TiNbAu8 [P4/m]
functional: HSE06
density of states within about 0.2 eV of the Fermi energy: 0.261 states/eV per atom
near-EF spin polarization: 35.77 %
highest spin magnetic moment among all atomic sites: 0.867 μB

LaZn4Ga2 [#65]
functional: mBEEF
remark: doubtful: it includes the strain energy of another functional's geometry
ΔHf: -0.38 eV atom⁻¹